Compound & System & Method & Remark & Log10 of the equilibrium fractional coverage by the intact molecule, ignoring reactions (250 °C) \\
\hline
methyl-functionalized amorphous SiO$_2$ (model of SiOCH) with 2.8 Si-CH$_3$/nm² and 1.4 OH/nm² & bis(ethylcyclopentadienyl)ruthenium adsorbed on a full inhibitor layer of butanoic acid (bound by nPrCOOH + OH* → C4H7O2* + H2O; 0.7 per nm²), 1.45 nm² cell, gas at 10 Pa & transition-state theory on HSE06-D3(BJ)//r2SCAN+rVV10 & not checked against measurements; one patch of a glass that a learned potential made; the slab may have a lower form; with estimated vibrations & -7.7 \\